| compound | symmetry | functional | result |
|---|---|---|---|
| NiFe | No. 187 | DFT-HSE06 | theoretical band gap 0.00 eV |
| Ta2CSe2 | No. 164 | r2SCAN+rVV10 | plasma frequency 3.26 eV; rms Fermi velocity 6.63 ×10⁵ m/s; resistivity times mean free path 31.9 ×10⁻¹⁶ Ω m²; lowest plasma frequency 0.71 eV; highest plasma frequency 3.97 eV; resistivity times mean free path along best axis 21.7 ×10⁻¹⁶ Ω m² |